Calculated properties

[PBE0-D3(BJ) on r2SCAN+rVV10 geometries] Si28B6P4O75 model of BPSG with three B and two P for every 14 Si, reaction P-O + HBr → P-Br + H-O of one molecule with one P-O bond, local environment of one typical 1.58 Å bond: 4 O around the attacked P, 1 B and 1 P on the leaving O, whose remaining bond makes 140° with that bond (remark: the glass is a bond-switching model): computed electronic gap of the cell at k = 0 before the gas molecule enters = 7.81 eV, computed Γ-point electronic gap of the cell in the initial state (molecule in place, not yet reacted) = 6.18 eV, computed Γ-point electronic gap of the cell in the reaction's final state = 7.47 eV
[PBEsol on HSE06 geometries] wurtzite GaN [P63mc], Fe on Ga's site next to S on N's site, charge 0, spin 2, about Cs symmetry, nucleus: Ga with 4 N at 1.95 to 1.96 Å, 4.76 Å from the atom with the most spin: e²qQ/h for ⁶⁹Ga = 1.98 MHz, site spin magnetisation (Voronoi-cell integration) = 0.009 electrons
[r2SCAN] amorphous Ga-Zn oxide (Ga:Zn = 1:5), 10 O atoms (those within 4 Å of the defect) at an O vacancy (charge +2; the missing O was bonded to 2 Ga and 1 Zn; nearest metals Zn at 2.3 Å, Ga at 2.9 Å, Ga at 2.9 Å, Zn at 3.0 Å and Zn at 3.2 Å) (remark: not checked against measurements; a learned potential made the glass; includes a lasting rearrangement of the glass; without the cell's charged background, about 0.2 eV higher per unit of positive charge): average initial-state O 1s BE shift vs. the same atoms in the defect-free cell = 0.16 eV
[transition-state theory on PBEsol with r2SCAN+rVV10's prefactor] single zinc atom on the (0001) face of rhenium (remark: the same calculation in r2SCAN+rVV10 missed its lab check on barriers; only a scale, as the barrier is under 3 kT): hopping rate per path in the easiest direction at 250 °C = 1.1e+11 s⁻¹, hopping rate per path in the easiest direction at 400 °C = 2.1e+11 s⁻¹
[RPBE//r2SCAN+rVV10] clean GaSb(110), reaction Te(C2H5)2(g) → TeC2H5* + C2H5* (dissociative adsorption; TeC2H5 goes to the Sb atom and C2H5 to the Ga atom) at two bonded surface atoms (bare Ga and bare Sb), 1.58 nm² cell (remark: not checked against measurements): E_ads before reaction (negative = bound) = -0.30 eV, E_rxn (product vs. separated reactants) = 0.56 eV, energy of the product at the best site found, relative to the separated reactants = -0.27 eV
[PBEsol on HSE06 geometries] α-aluminum(III) oxide, carbon replacing oxygen paired with silicon replacing aluminum, charge +1, spin 1, about C1 symmetry, nucleus: Al with 5 O at 1.84 to 1.98 Å and 1 C at 2.00 Å, 2.0 Å from the atom with the most spin: e²qQ/h of ²⁷Al = -5.32 MHz, site spin magnetisation (Voronoi-cell integration) = 0.047 electrons
[transition-state theory on r2SCAN+rVV10] porous OSG (SiCOH) with CH3/Si = 2/3 (Si27C18O45H54 cell), reaction Si-O + CH3OH → Si-OCH3 + H-O of one molecule with one Si-O bond, one bond chosen as representative, 1.62 Å long, coordination 3 O + 1 C at the attacked Si and 2 Si at the leaving O, angle at that O 139° (remark: not checked against measurements; the glass is a bond-switching model; no tunnelling or back reaction): log₁₀(k0/s⁻¹) at 900 °C, with the zero-point term absorbed into the prefactor k0 = 11.4
[r2SCAN+rVV10//rev-vdW-DF2] step AlCl2F* → AlCl2* + F* on F-precovered IrAl(110) (Al/Ir termination, 11.7 F nm⁻²), simulation cell of 1.02 nm² in the surface plane (remark: the same calculation in rev-vdW-DF2 missed its lab check on clean surfaces' barriers; the layer has a lower arrangement that the search missed; the surface itself rearranges; the layer rearranges into a higher form than its reference, and a lower one may exist; may include a further rebuilding of the surface; any barrier to entering the layer is left out; only an estimate, as no saddle converged): ETS − E(gas-phase reactant) = -0.57 eV
[PBEsol on HSE06 geometries] zinc-blende Si0.5Ge0.5, mercury replacing silicon, an ordered alloy, charge 0, spin 1, about C3v symmetry, nucleus: Ge with 3 Si at 2.36 to 2.39 Å and 1 Hg at 2.59 Å, with the most spin, mean of 3 alike (remark: the ground state is unsure): site spin magnetisation (Voronoi-cell integration) = 0.161 electrons
[RPBE on r2SCAN+rVV10 geometries] MFM capacitor at V = 0 (film: Pca21 HfO2 (001), both electrodes: W (110)), 8 cation planes thick, bcc W strained to fit the film, abrupt single-domain model, polarization counted from cubic fluorite, with 1/2 O added for each outermost cation at its top interface, polarized away from the top interface (remark: not checked against measurements): Φn(top interface) − Φn(stoichiometric top interface) = 0.12 eV
[r2SCAN] polar o-ZrO2 with 6.25% of the cations replaced by Sn, biaxially strained (+2%) (001) film, one Zr30Sn2O64 special quasi-random supercell, monodomain state, direction 1 the long axis and direction 3 the polar axis, with P measured from fluorite (remark: not checked against measurements): piezoelectric charge constant d33,f of a clamped film, perpendicular to the film plane = -6.76 pm/V
[r2SCAN on HSE06 geometries] ordered Hf0.5Zr0.5O2 [Pc, No. 7], fluorine replacing oxygen paired with lanthanum replacing hafnium, polar orthorhombic phase, Hf and Zr in alternate (001) planes, charge -1, spin 1/2, on the O site with 1 Hf and 2 Zr at a mean 2.11 Å, about C1 symmetry, nucleus: F with 2 Zr at 2.16 to 2.19 Å and 1 La at 2.44 Å, part of the defect, 2.16 Å from the atom with the most spin: site spin magnetisation (Voronoi-cell integration) = 0.012 electrons
[HSE06] cubic diindium trioxide, molybdenum replacing indium paired with silicon replacing indium, charge +2, spin 1, on the In site with 6 O at a mean 2.19 Å and the In site with 6 O at a mean 2.19 Å, about C1 symmetry, nucleus: Mo with 6 O at 1.92 to 2.27 Å, part of the defect and with the most spin: site spin magnetisation (Voronoi-cell integration) = 1.611 electrons, s-orbital spin population in the atom's PAW sphere = 0.007 electrons, local p-channel spin population (PAW-sphere projection) = -0.001 electrons, d-orbital spin population in the atom's PAW sphere = 1.466 electrons, atomic f spin population ρf (PAW sphere) = 0.002 electrons
[PBEsol on r2SCAN geometries] bare (0001) surface of β-Si3N4 in a reconstructed form, one impact of a neutral 25 eV O atom, incidence along the surface normal, lateral distance 1.78 Å to the N atom 0.8 Å below the top and 0.46 Å to the Si atom 1.9 Å below the top, slab temperature 0 K, at peak projectile force (remark: not checked against measurements; one trajectory, not a mean): potential energy with respect to the substrate at rest and the projectile at infinite separation = 15.30 eV
[LAK on r2SCAN geometries] amorphous indium-gallium oxide (1:5 In:Ga), O atom (of a hydroxyl; neighbours Ga at 1.98 Å (which has 6 O), In at 2.23 Å (7 O); H at 0.964 Å; 0.96 Å from the defect) at interstitial H (charge -1; as a hydroxyl; nearest metals Ga at 2.6 Å, In at 2.7 Å, Ga at 2.8 Å, Ga at 3.1 Å and Ga at 3.2 Å) (remark: such values missed their lab check; a learned potential made the glass; metals trap two of the electrons, and in HSE06 such forms are almost never as stable as charge +1; includes a lasting rearrangement of the glass): ¹⁷O NMR quadrupolar coupling parameter C_Q = -7.52 MHz, η (EFG) = 0.61
[r2SCAN] amorphous Ga-Zn oxide (Ga:Zn = 5:1), O atom (bonded to 2 Ga and 1 Zn at 1.83 to 1.99 Å), defect-free, quenched sample 6 (remark: such values missed their lab check; a learned potential made the glass): ¹⁷O NMR quadrupolar coupling parameter C_Q = 4.96 MHz, η (EFG) = 0.50
[PBEsol at r2SCAN's lattice] cubic yttrium sesquioxide, aluminum replacing yttrium paired with interstitial oxygen, charge 0, C1 symmetry, local vibrational mode: the highest of 2, mainly a stretch of O-O (remark: its lab check passed, but had no case like this): harmonic wavenumber ν̃ = 863 cm-1
[HSE06-D3(BJ)//r2SCAN+rVV10 with a ωB97M-V cluster correction] low-cristobalite SiO2(101) surface with 4.9 Cl per 100 Å², etch step (*O)3SiCl + Cl2(g) → (*O)2SiCl2 + *OCl (Cl2 breaking the Si-O back bond), periodic slab with a lateral area of 1.63 nm² (remark: r2SCAN+rVV10 missed its lab check on barriers; a lower path may exist): reaction barrier measured from the adsorbed initial state = 3.62 eV, barrier height relative to the separated reactants = 3.34 eV, backward activation energy Ea,b = 1.11 eV, effective barrier (largest energy rise from an earlier to a later state along the pathway) = 3.62 eV
[optB88-vdW//rev-vdW-DF2] the reaction cyclo[C(CHC)CHCHCHCH]* → cyclo[C(CHC)CCHCHCH]* + H* on Al-terminated Ni2Al3(10-11) (remark: not checked against measurements): ΔE_rxn (species adsorbed separately) = 0.18 eV
[HSE06] a Si dangling bond (backed by two C and one N) with added SH near the interface of nitrided SiO2 on 4H-SiC(11-20), 0.7 Å into the 4H-SiC from interface 2 (remark: one site in one model): total spin magnetisation in charge state 0 = 0.00 Bohr magnetons
[G0W0@ωB97X-D3(BJ)//ωB97X-D3(BJ)] gaseous MoCp(CO)(NO), name: carbonyl(cyclopentadienyl)(nitrosyl)molybdenum (remark: not checked against measurements): binding energy of occupied level 7, counted from the highest, with levels of like energy grouped = 14.3 eV, binding energy of occupied level 8, counted from the highest, with levels of like energy grouped = 14.7 eV, binding energy of occupied level 9, counted from the highest, with levels of like energy grouped = 14.8 eV, binding energy of occupied level 10, counted from the highest, with levels of like energy grouped = 15.0 eV, binding energy of occupied level 11, counted from the highest, with levels of like energy grouped = 15.8 eV, binding energy of occupied level 12, counted from the highest, with levels of like energy grouped = 18.0 eV
[PBEsol] Gd-substituted polar orthorhombic HfO2 with Gd on 6.25% of cation sites and 1.56% of the O sites vacant to compensate it, (001) film, biaxial strain ε = -2%, one Hf30Gd2O63 quasirandom cell, lowest-lying unconstrained +P to −P path found, 32 f.u. (remark: not checked against measurements; the path passes a structure below both polar states): polarization switching barrier = 27.9 meV per formula unit
[r2SCAN-D4/SMD//B3LYP-D4] Si nitride Si-N scission by HF (SiF3-N(SiH3)2 cluster, aqueous phase), 1 M etchant, 4 more waters treated explicitly, associative channel (remark: this method missed its lab check; in ωB97M-V/SMD it lies below a neighboring minimum, so is no barrier from that side): Gibbs free energy of the first transition state (Si-F bond formation and H transfer) relative to the separated reactants at 25 °C = 27.6 kJ/mol
[PBE0-D3(BJ)/SMD//B3LYP-D4] the aqueous cleavage of the Si-Cl bond of Si(SiH3)3-Cl (a cluster model of silicon after a halogen's etch) by OH⁻, 2 further explicit waters, etchant at 1 mol/L, direct path with no adduct (remark: this method missed its lab check; the change with temperature is unreliable; rough, as its top isn't a saddle): per-bond log10 TST rate (rate in s⁻¹) for 1 M etchant at T = 80 °C = 5.9